DFT results

We ran GFN1-xTB (tight binding) on In<sub>4</sub>P<sub>2</sub>AsN in R3m and found that its elastic stiffness coefficient c<sub>44</sub> is 9.01 GPa, its Hill-averaged Poisson ratio is 0.379, its Vickers hardness H<sub>V</sub> from an empirical formula is 2.405 GPa, its longitudinal wave speed c<sub>L</sub> in a polycrystal is 3.977 km/s, its v<sub>t</sub> (polycrystal) is 1.753 km/s and its θ<sub>D</sub> from elastic constants is 203.0 K.
We ran DFT-PBEsol on tungsten dinitride in Fd-3m (remark: doubtful) and found that its directionally averaged hole effective mass (harmonic mean) is 0.344 m_0.
We ran DFT-r2SCAN on Pb3Tl2O5F2 in I4/mmm and found that its calculated min. direct gap is 1.746 eV.
When SnSi<sub>4</sub>Ge<sub>5</sub> in I-4 is calculated with optB86b-vdW (remark: doubtful), the m<sub>e</sub>* is 0.26 m_0.